Calculations on the Pd-Au-Sn compound Pd3Au3Sn2 in R-3m with DFT (PBE) yield an E_form of -0.25 eV per atom.

With DFT (PBE), we obtain for LiCr2InF8 in I422 (+1.2% biaxial strain in the (001) plane) (remark: doubtful) a hole effective mass mh* harmonically averaged over directions of 4.956 m_0.